Calculated properties

PBEsol run on intergranular diffusion of Cl along the Σ5 (210)[001] symmetrical tilt boundary in fcc Ag (remark: the same calculation in r2SCAN missed its lab check; may depend on the cell's width) finished: migration barrier of the Cl interstitial or interstitialcy (along [1-20]) = 0.47 eV